First-principles data

Zr3Be2Si2Bi2 (P-3m1) / r2SCAN / mean atomic volume 20 Å³/atom
BiZn<sub>7</sub>O<sub>3</sub>F<sub>13</sub> (P2<sub>1</sub>/m) / r²SCAN+rVV10 / density ρ 5.70 g cm⁻³ / E<sub>hull</sub> (compound itself excluded from the hull) 39 meV per atom / cohesive energy (E<sub>coh</sub>) 3.76 eV atom⁻¹
LiTiIO<sub>6</sub> (R-3) / r²SCAN+rVV10 / magnetic moment per atom 0.0 μ_B/atom
HfS<sub>2</sub> (Fd-3m) / r²SCAN+D4 / ΔE<sub>f</sub> -1.8 eV atom⁻¹
ZrZn3Al4 (P4/mmm), (112) surface / r2SCAN / electron work function 4.2 eV
LiLuTe<sub>2</sub> (P-3m1), (10-11) facet / r2SCAN / surface formation energy 0.5 J/m2
KSc8Ta8C12Br8 (P-3m1) / r2SCAN / mean atomic volume 17 Å³/atom
Mn<sub>2</sub>As (Pnma) / r2SCAN / ΔE<sub>f</sub> -0.3 eV atom⁻¹